Simulation summary

[r²SCAN] KEuPd2F8 (space group #97): net magnetic moment μ = 0.5 μB per atom
[HSE06] Li5Ni4CoO10 (space group #12): computed bandgap energy = 0.5 eV
[HSE06] LiBaErS3 (space group #63) (remark: 4f levels left out): computed minimum vertical gap between the valence and conduction bands = 2.91 eV
[r2SCAN+rVV10] C12H9ClN2S (space group #2): C 2p PDOS per atom integrated over occupied states = 2.8, occupied C 2p band centre relative to the VBM = -5.42 eV, H 1s PDOS per atom integrated over occupied states = 0.7, occupied H 1s band centre relative to the VBM = -6.32 eV, N 2p PDOS per atom integrated over occupied states = 3.4, occupied N 2p band centre relative to the VBM = -5.23 eV
[r2SCAN+rVV10] K3Ag3MgBr8 (space group #166): VB1–VB2 splitting = 0.00 eV
[r2SCAN+rVV10] CsCuTeBr6 (space group #5): energy above the ground-state hull = 94 meV/atom, E_coh per atom = 2.54 eV/atom, density = 4.10 g cm⁻³, spin-orbit-corrected formation energy per atom = -0.726 eV/atom
[r²SCAN] Hf4GeC2As (space group #187): principal EFG component V_zz at the Ge site = -20.9 ×10²¹ V/m², EFG asymmetry parameter η at the Ge site = 0.00, abs(C_Q) for Ge = 99.2 MHz, highest NQR transition frequency for Ge = 16.5 MHz, principal EFG component V_zz at the C site = 0.10 ×10²¹ V/m², EFG asymmetry parameter η at the C site = 0.00
[r2SCAN+U] AgV2(PO4)(P2O7) (space group C2/c): fully spin-polarised energy range at the top of the valence band = 1.04 eV, E_CBM(opposite spin) − E_CBM = 1.23 eV
[r²SCAN] GdTiSbO6 (space group #149): closest Ti–O contact distance = 1.97 Å, closest Sb–O contact distance = 1.98 Å, closest Gd–O contact distance = 2.35 Å
[r²SCAN] Ni7Ge (space group #225): computed bandgap energy = 0.0 eV
[r2SCAN+rVV10] NaBaP (space group #189): electron effective mass m* = 0.44 mₑ
[r²SCAN] Ti10Sn6B (space group P-31m): B 2p PDOS per atom integrated over occupied states = 2.7, boron 2p band centre (filled states only, Fermi level at zero) = -2.32 eV
[r²SCAN] Sc3MgZr2 (space group #123): compression modulus = 61 GPa
[r²SCAN] ZrTa2Nb6 (space group #12): principal EFG component V_zz at the Zr site = -3.52 ×10²¹ V/m², EFG asymmetry parameter η at the Zr site = 0.72, abs(C_Q) for Zr = 15.0 MHz, highest NQR transition frequency for Zr = 4.15 MHz, principal EFG component V_zz at the Ta site = 6.20 ×10²¹ V/m², EFG asymmetry parameter η at the Ta site = 0.43
[r²SCAN] marcasite LiO2: average Bader volume per Li atom = 2.9 Å³, average Bader volume per O atom = 12.0 Å³
[r²SCAN] La2Ni4BiAs3 (space group #115): computed bandgap energy = 0.0 eV
[r²SCAN] Zn2Al (space group I4/mmm): unscreened Drude ħω_p = 11.71 eV, lowest principal unscreened plasma frequency = 11.41 eV, lowest plasmon energy ħω_pl = 13.71 eV, localized surface plasmon resonance quality factor −ε_1/ε_2 at 633 nm = 1.7, total solar absorptance of an opaque surface = 11 %, luminous transmittance of a 10 nm thick film = 14 %
[r2SCAN shifted to the HSE06 gap] Cs2KRh(CN)6 (space group #14): direct absorption edge (α = 1 μm⁻¹) = 7.21 eV, computed onset–gap separation (E_onset − E_gap) = 0.05 eV, direct absorption edge (α = 10 μm⁻¹) = 7.85 eV, linear absorption coefficient (direct transitions, 589 nm) = 0.00 per μm, ideal solar cell efficiency η (thickness L = 0.5 μm, direct absorption) = 0.0 %
[r²SCAN] YMgB (space group Cmcm): compression modulus = 58 GPa
[r2SCAN+rVV10] C13H13N3O2 (space group #4): shear modulus of elasticity = 4.7 GPa, Young's modulus of elasticity = 12.5 GPa, Poisson's ratio ν = 0.33, density = 1.42 g cm⁻³, B = 11.9 GPa, A_U = 1.5
[r2SCAN+SOC] cubic ZnO2: spin-orbit-induced spin splitting in the valence band = 0.00 meV, spin-splitting coefficient α_VB = 0.00 eV Å, spin splitting of the conduction band = 0.00 meV, spin-splitting coefficient α_CB = 0.00 eV Å
[r²SCAN] Mn4GeP (space group #62): magnetization = 0.23 T, spin polarization at E_F = 27 %
[r²SCAN] Zr3Mn2Ni4 (space group #2): Zr 4d PDOS per atom integrated over occupied states = 3.2, zirconium 4d band centre (filled states only, Fermi level at zero) = -2.33 eV, Mn 3d PDOS per atom integrated over occupied states = 5.7, manganese 3d band centre (filled states only, Fermi level at zero) = -2.73 eV, Ni 3d PDOS per atom integrated over occupied states = 8.8, nickel 3d band centre (filled states only, Fermi level at zero) = -2.36 eV
[r²SCAN] NaBa3Si23 silicon clathrate: ⟨q_Bader⟩(Na) = 0.82 e, ⟨q_Bader⟩(Ba) = 1.28 e, ⟨q_Bader⟩(Si) = -0.20 e